Computed values

At the r2SCAN level, oxygen interstitial near the heterointerface of an amorphous Al2O3 film on amorphous InGaZn4O7 (0.3 Å into the amorphous Al2O3 from interface 2, bonded to 1 Al + 1 O at charge 0, bonded to 2 Al + 1 Ga at charge -2) (remark: one site in one model; a metastable level in HSE06; not converged with the cell's size; the same calculation in HSE06 missed its lab check) shows a thermodynamic charge-state transition energy (0/-1) measured from the valence band top of amorphous InGaZn4O7 of 0.74 eV and a thermodynamic charge-state transition energy (-1/-2) measured from the valence band top of amorphous InGaZn4O7 of 0.63 eV. At the HSE06 level, N_O point defect close to the interface of amorphous HfO2 on amorphous InGaZn4O7 (2.7 Å into the amorphous InGaZn4O7 from interface 1) (remark: one site in one model; includes a wider rearrangement of the stack; this method missed its lab check) shows a thermodynamic charge-state transition energy (+3/+2) measured from the valence band top of amorphous InGaZn4O7 of 1.47 eV.